FeCu2 (space group Fmmm) (+1.5% biaxial strain in the (001) plane) was studied in PBEsol (remark: not the ground state), where its density of electronic states g(E) within roughly 0.4 eV on either side of the Fermi level equals 1.281 states/eV per atom, its highest spin moment of any atom equals 2.129 Bohr magnetons, its energy relative to the unstrained structure equals 2.271 meV atom⁻¹ and its mean biaxial stress (tension positive) equals 1.769 GPa. Within PBEsol, Pd15AgSn4 (space group P4/mmm) is found to have a density of electronic states g(E) within roughly 0.4 eV on either side of the Fermi level of 0.640 states/eV per atom, a G_Hill of 52.17 GPa, a VRH-averaged elastic modulus E of 142.6 GPa, a single-crystal elastic constant C11 of 217.1 GPa, a single-crystal elastic constant C12 of 160.2 GPa and a single-crystal elastic constant C13 of 157.1 GPa.